rev-vdW-DF2 gives solid Cr(C11H14)(CO)3 (C11H14 has SMILES CC1Cc2ccccc2C1C) (molecular crystal, P212121, Z = 4 (primitive cell)) an average chromium–carbon bond length of 2.092 Å, a minimum intermolecular O–H distance of 2.39 Å, a minimum intermolecular C–H distance of 2.67 Å, a shortest intermolecular d(C···C) of 3.43 Å and a minimum intermolecular Cr–O distance of 4.27 Å.